First-principles data

| Crystal | System | Functional | Remark | Migration barrier of the pair of substitutional Pt and a vacancy on Rh sites (along [-101]) [eV] | Migration barrier of the pair of substitutional Pt and a vacancy on Rh sites (along [1-21]) [eV] |
|---|---|---|---|---|---|
| Pt diffusion along the coincidence-site-lattice interface between Rh(111) and Al-terminated α-Al$_{2}$O$_{3}$(0001) | surface cell ratio 3:1, misorientation 30°, ε1 = -2.2% and ε2 = -2.2% in Al$_{2}$O$_{3}$ | DFT-r2SCAN | this method missed its lab check; an idealized interface; the cell's two interfaces act on each other across the thin layer | 1.67 | 1.67 |